## molybdenum(IV) oxide (MoO2) (R3m), phosphorus incorporated on the oxygen sublattice (site 1 of 2), 1 in 24
r2SCAN+D3(BJ) results
lattice parameter along the a axis: 2.830 angstrom
lattice constant c: 15.27 angstrom
⟨d_NN⟩ (dopant site, 3-fold coordination): 2.366 angstrom
lattice volume change on a per-atom basis: 4.709 %

## ferroelectric orthorhombic hafnium dioxide, calcium incorporated on the hafnium sublattice, 1 in 8
HSE results
lattice parameter along the a axis: 5.182 angstrom
lattice parameter b: 5.159 angstrom
lattice constant c: 5.173 angstrom
⟨d_NN⟩ (dopant site, 7-fold coordination): 2.364 angstrom
lattice volume change on a per-atom basis: 3.480 %

## Sr2MgAu4Ge3 (C222), tin incorporated on the germanium sublattice (4-fold site), 1 in 9
r²SCAN results
lattice parameter along the a axis: 6.333 angstrom
lattice parameter b: 6.337 angstrom
lattice constant c: 10.98 angstrom
⟨d_NN⟩ (dopant site, 4-fold coordination): 2.796 angstrom
lattice volume change on a per-atom basis: 1.335 %

## Ba5Ta4O15 (P-3m1), yttrium incorporated on the barium sublattice (site 1 of 3), 1 in 5
r²SCAN results
lattice parameter along the a axis: 5.783 angstrom
lattice constant c: 11.70 angstrom
⟨d_NN⟩ (dopant site, 12-fold coordination): 2.773 angstrom
lattice volume change on a per-atom basis: -2.092 %

## ordered SrMg0.5Zn0.5 (Fm-3m), lithium incorporated on the magnesium sublattice, 1 in 8
r²SCAN results
lattice parameter along the a axis: 8.078 angstrom
⟨d_NN⟩ (dopant site, 8-fold coordination): 3.494 angstrom
lattice volume change on a per-atom basis: -0.174 %

## Mg2PN3 (Cmc2_1), arsenic incorporated on the phosphorus sublattice, 12.5% As
HSE results
lattice parameter along the a axis: 9.741 angstrom
lattice parameter b: 5.656 angstrom
lattice constant c: 4.745 angstrom
⟨d_NN⟩ (dopant site, 4-fold coordination): 1.774 angstrom
lattice volume change on a per-atom basis: 1.364 %

## Ir3Co4 (I4/mmm)
r²SCAN results
lattice parameter along the a axis: 2.736 angstrom
lattice constant c: 23.37 angstrom
ρ_calc: 15.43 g/cc
nearest-neighbor distance averaged over all atoms: 2.489 angstrom
average distance from Ir to its 12 nearest neighbors: 2.668 angstrom

## SnBiSe3 (P2_1/m)
r²SCAN results
lattice parameter along the a axis: 6.922 angstrom
lattice parameter b: 4.064 angstrom
lattice constant c: 10.61 angstrom
ρ_calc: 6.368 g/cc
nearest-neighbor distance averaged over all atoms: 2.811 angstrom
conventional unit-cell parameter β: 99.37 degrees